Simulation summary

[r2SCAN meta-GGA] Ti2MoGe2Si4, (001)-oriented slab, thickness ≈ 13 Å, indices referred to the ordered cell, Pt substituted for the outermost Si: mean density of states in a window of roughly ±0.2 eV centred on E_F = 0.636 states/eV per atom
[HSEsol] ordered Sb2Se1.5Te1.5 (010) surface (Immm, orthorhombic), 9.1 Å thick film: mean density of states in a window of roughly ±0.2 eV centred on E_F = 0.441 states/eV per atom
[HSE12s] Nb3WCN3 (11-20) surface (P3m1, trigonal), 5.9 Å thick film: mean density of states in a window of roughly ±0.2 eV centred on E_F = 0.498 states/eV per atom
[DFT (PBEsol)] ordered MoSi0.5Ge1.5 (010) surface (Cm, monoclinic), 4.9 Å thick film: mean density of states in a window of roughly ±0.2 eV centred on E_F = 0.544 states/eV per atom
[r2SCAN+SOC] Sr3PdP4 (010) surface (Immm, orthorhombic), 13.6 Å thick film: mean density of states in a window of roughly ±0.2 eV centred on E_F = 0.362 states/eV per atom
[HSE06+D3(BJ)] TaW2S4Se2 (Cm), sheet, 2 layers: mean density of states in a window of roughly ±0.2 eV centred on E_F = 0.253 states/eV per atom
[vdW-DF-C09] MoNi5 (Cmmm, orthorhombic): mean density of states in a window of roughly ±0.2 eV centred on E_F = 0.927 states/eV per atom
[WC] alpha-Ti (P63/mmc): mean density of states in a window of roughly ±0.2 eV centred on E_F = 1.166 states/eV per atom, mean carrier speed at the Fermi energy = 2.645 10⁵ m/s
[r2SCAN+rVV10] RhNi4 (I4/m), (100) surface, 8.4 Å film: mean density of states in a window of roughly ±0.2 eV centred on E_F = 1.081 states/eV per atom, DOS spin polarization near E_F = -71.51 %, maximum site-projected spin moment = 0.974 μ_B
[r2SCAN meta-GGA] Ca5ZnIn4, (110)-oriented slab, ~8 Å thick, outermost In replaced by Al: mean density of states in a window of roughly ±0.2 eV centred on E_F = 0.645 states/eV per atom
[DFT (PBEsol)] Au2Ag3 (Immm), (010) surface, 8.2 Å film (remark: doubtful): mean density of states in a window of roughly ±0.2 eV centred on E_F = 0.277 states/eV per atom
[r2SCAN meta-GGA] FePd2Zn (110) surface (P4/mmm, tetragonal), 5.9 Å thick film: mean density of states in a window of roughly ±0.2 eV centred on E_F = 0.530 states/eV per atom, DOS spin polarization near E_F = -58.51 %, maximum site-projected spin moment = 3.394 μ_B
[r2SCAN meta-GGA] Pt3S4Te2 (C2/m, monoclinic): mean density of states in a window of roughly ±0.2 eV centred on E_F = 0.198 states/eV per atom
[r2SCAN meta-GGA] HfNb2VN4 (11-20) surface (P3m1, trigonal), 7.4 Å thick film (remark: doubtful): mean density of states in a window of roughly ±0.2 eV centred on E_F = 0.337 states/eV per atom, DOS spin polarization near E_F = 14.21 %
[DFT (PBEsol)] YCu4Zn2 (100) surface (I4/mmm, tetragonal), 6.4 Å thick film: mean density of states in a window of roughly ±0.2 eV centred on E_F = 0.472 states/eV per atom
[DFT-LDA] SrIrIn2 (001) surface (Cmcm, orthorhombic), 12.1 Å thick film: mean density of states in a window of roughly ±0.2 eV centred on E_F = 0.594 states/eV per atom
[HSE06 hybrid DFT] BaAu4As2, (100)-oriented slab, thickness ≈ 12 Å, indices referred to the ordered cell: mean density of states in a window of roughly ±0.2 eV centred on E_F = 0.210 states/eV per atom
[HSEsol] Ti5Mo (110) surface (P-1, triclinic), 7.9 Å thick film: mean density of states in a window of roughly ±0.2 eV centred on E_F = 0.860 states/eV per atom
[DFT (PBEsol)] Sr2CuSi (11-20) surface (R3m, rhombohedral), 6.2 Å thick film: mean density of states in a window of roughly ±0.2 eV centred on E_F = 0.581 states/eV per atom
[DFT (PBEsol)] Ta4PtNi, (101)-oriented slab, ~8 Å thick: mean density of states in a window of roughly ±0.2 eV centred on E_F = 0.947 states/eV per atom
[DFT-LDA] IrB3 (11-20) surface (P6_3/mmc, hexagonal), 7.3 Å thick film: mean density of states in a window of roughly ±0.2 eV centred on E_F = 0.452 states/eV per atom
[r2SCAN+SOC] MgHfZrZn (P4mm), (110) surface, 4.4 Å film: mean density of states in a window of roughly ±0.2 eV centred on E_F = 1.155 states/eV per atom
[HSE06 hybrid DFT] Ti3Co2Al3 (10-10) surface (P-62m, hexagonal), 11.6 Å thick film: mean density of states in a window of roughly ±0.2 eV centred on E_F = 0.533 states/eV per atom
[HSEsol+SOC] YSc2S3 (10-10) surface (P-3m1, trigonal), 12.9 Å thick film: mean density of states in a window of roughly ±0.2 eV centred on E_F = 0.405 states/eV per atom